* LiBeSbO4 (Pnma): derived from diffusion Monte Carlo on cohesion (with LDA's fixed nodes) and from the RPA on formation and cohesion (on r²SCAN's orbitals) RPA underbinding in the cohesive energy 0.26 eV per atom
* Be2C (Fm-3m): derived from diffusion Monte Carlo on cohesion (with LDA's fixed nodes) and from the RPA on formation and cohesion (on r²SCAN's orbitals) RPA underbinding in the cohesive energy 0.19 eV per atom
* trigonal Br2 Ca2 S1 (No. 164): derived from diffusion Monte Carlo on cohesion (with LDA's fixed nodes) and from the RPA on formation and cohesion (on r²SCAN's orbitals) RPA underbinding in the cohesive energy 0.30 eV per atom
* orthorhombic O1 S1 Si1 (No. 24): derived from diffusion Monte Carlo on cohesion (with LDA's fixed nodes) and from the RPA on formation and cohesion (on r²SCAN's orbitals) RPA underbinding in the cohesive energy 0.24 eV per atom